We ran hybrid DFT (HSE06) on S on As's site with added H near the interface of Al2O3 on As-terminated In0.5Ga0.5As(001) (4.0 Å into the In0.5Ga0.5As from interface 1, the upper As-terminated (001) face of In0.5Ga0.5As against Al2O3) (remark: one site in one model; not checked against measurements) and found that its binding energy (positive if bound) relative to interstitial H 9.1 Å into the In0.5Ga0.5As, Fermi level at mid-gap of In0.5Ga0.5As is 0.31 eV and its binding energy of H (positive for bound) referenced to the H interstitial 9.1 Å deep in In0.5Ga0.5As, EF at the conduction-band minimum of In0.5Ga0.5As is 0.83 eV.